| Formula | Symmetry | Method | Heat of formation [eV atom⁻¹] |
|---|---|---|---|
| YInO3 | R32 | AM05 | -2.51 |